Calculated properties

At the DFT (r2SCAN) level, a Ga atom (bonded to 5 O; 3.91 Å from the defect) at an O vacancy (charge 0; the missing O was bonded to 2 In, 1 Ga and 1 Zn; nearest metals In at 1.4 Å, Ga at 1.6 Å, In at 2.5 Å, Zn at 2.6 Å and Ga at 3.7 Å) in In-Ga-Zn oxide (amorphous, 1:3:2 metal atomic ratio) (remark: such values missed their lab check; a learned potential made the glass; the sign means little, as η is near 1) shows a nuclear quadrupole coupling constant C_Q of ⁷¹Ga of -10.8 MHz and an EFG asymmetry parameter η of 0.90.
According to DFT (r2SCAN), a Ga atom (bonded to 4 O; 3.97 Å from the defect) at an O vacancy (charge +2; the missing O was bonded to 3 In and 1 Ga; nearest metals Ga at 2.1 Å, In at 2.3 Å, In at 2.4 Å, In at 2.5 Å and Zn at 3.1 Å) in amorphous InGaZnO4 (remark: such values missed their lab check; a learned potential made the glass; includes a lasting rearrangement of the glass) has a nuclear quadrupole coupling constant C_Q of ⁷¹Ga of 13.9 MHz and an EFG asymmetry parameter η of 0.42.
At the LAK on r2SCAN geometries level, a Ga atom (bonded to 5 O at 1.89 to 2.00 Å) in amorphous Ga2O3 (defect-free, quenched sample 1) (remark: such values missed their lab check; a learned potential made the glass) shows a nuclear quadrupole coupling constant C_Q of ⁷¹Ga of 18.4 MHz.
At the DFT (r2SCAN) level, a Ga atom (bonded to 4 O; 3.12 Å from the defect) at interstitial H (charge +1; as a hydroxyl; nearest metals Ga at 2.4 Å, Zn at 2.6 Å, In at 2.6 Å, Ga at 3.1 Å and Ga at 3.5 Å) in In-Ga-Zn oxide (amorphous, 1:1:4 metal atomic ratio) (remark: such values missed their lab check; a learned potential made the glass) shows a nuclear quadrupole coupling constant C_Q of ⁷¹Ga of 13.8 MHz and an EFG asymmetry parameter η of 0.41.